PBE gives a neutral Zn-site vacancy (site 3 of 4) in trigonal MgCdZn4O6 (P3m1) (36-atom supercell) a mean outward relaxation of the nearest neighbours around the defect of 0.335 angstrom and a displacement d_max of the most displaced host atom of 0.378 angstrom. PBEsol predicts that tetragonal Ta2VC3 (I4/mmm) has a N(E) within ~0.4 eV of EF of 0.416 states/eV per atom. LDA predicts that a 2D sheet of NiGaS2Br2 has a work function of 5.8 eV. PBEsol predicts that P at the Si position (site 2 of 2) in orthorhombic TaSi4C5 (Imm2) (doped with 12.5% phosphorus) has a N(E) within ~0.4 eV of EF of 0.229 states/eV per atom.